First-principles data

Compound & Case & Theory & Remark & d(O–Si) [Å] & Surface–adsorbate O–Al bond length [Å] \\
\hline
silanol-terminated SiO2 (α-cristobalite, (101) face) with 4.9 single ≡Si–OH sites per nm² & surface O atom (bonded to Si, and to Al of the adsorbate; 0.4 Å below the adsorbate-free surface's top heavy atom) beside the adsorbed product of the step O-AlH2(NMe3)* + O3 → O-AlH(NMe3)(OOOH)* (earlier: AlH3(NMe3) binds at O-H and loses H as H2), surface concentration Γ = 0.61 nm⁻² & r2SCAN+rVV10 & the product may have lower forms & 1.59 & 1.70 \\